GGA-PBE predicts that the (11-20) surface of TiNbAlC (space group P63mc) (7.7 Å film) has a N(E) within ~0.2 eV of EF of 0.634 states/eV per atom. r²SCAN predicts that the (110) surface of AlCu (space group P4/mmm) (6.0 Å film) has a N(E) within ~0.2 eV of EF of 0.327 states/eV per atom.